Simulation summary

We ran HSE06 on H interstitial near SiO2 on both polar faces of Al0.25Ga0.75N (N-face (000-1) Al0.25Ga0.75N/SiO2 interface 2, 4.8 Å on the Al0.25Ga0.75N side, bonded to 1 N in charge state +1, to 3 Al in charge state -1) (remark: one site in one model; one charge is only metastable; this method missed its lab check) and found that its thermodynamic charge transition level ε(+1/0) referenced to the Al0.25Ga0.75N valence band maximum is 3.78 eV, its trap level (+1/0) below E_C of Al0.25Ga0.75N is -0.06 eV, its (+1/0) charge transition level above the VBM of amorphous SiO2 is 4.73 eV and its (+1/0) charge transition level below the CBM of amorphous SiO2 is 2.75 eV.
We ran TASK on the H-decorated V_N near the interface between Al2O3 and Al0.25Ga0.75N(0001) (at a depth of 1.5 Å in Al0.25Ga0.75N, measured from interface 1 between its Ga face (0001) and Al2O3) (remark: one site in one model; includes a wider rearrangement of the stack; its depth differs with its charge; the same calculation in HSE06 missed its lab check) and found that its thermodynamic charge transition level ε(0/-2) referenced to the Al0.25Ga0.75N valence band maximum is 3.40 eV.
We ran HSE06 on an N dangling bond (backed by two Si and one Al) with added F near the interface of Si3N4 on the polar faces of Al0.25Ga0.75N (1.1 Å into the amorphous Si3N4 from interface 1, the metal face, (0001), of Al0.25Ga0.75N against Si3N4) (remark: one site in one model; a lower structure may be missing; the passivant doesn't stay bonded at the defect; the defect moves or rebonds away from this site; a nearby site is lower; a lower state of another sort isn't counted; this method missed its lab check) and found that its thermodynamic charge transition level ε(0/-1) referenced to the Al0.25Ga0.75N valence band maximum is 1.07 eV.